Simulation summary

Ni₅Co₃B₄ (Amm2, No. 38), biaxially strained by -2% in the (001) plane; GGA-PBE; net spin moment: 0.18 Bohr magnetons per atom